First-principles data

[optB86b-vdW] parallel bilayer of CdI2-type ZnBr2 on ZrSe2 sliding from AbC AbC to AbC BcA stacking, sites lettered from the bottom, anions in capitals, strained to a common lattice (remark: not checked against measurements; sensitive to the choice of valence shells): layer–layer binding energy Eb in the AbC AbC stacking = 19.33 meV/Å², interlayer sliding barrier out of the AbC AbC stacking = 20.17 meV per unit cell, sliding barrier per unit area out of AbC AbC stacking = 1.655 meV/Å², sliding barrier relative to AbC BcA stacking = 7.08 meV per unit cell, peak sliding shear stress from the AbC AbC stacking configuration = 333 MPa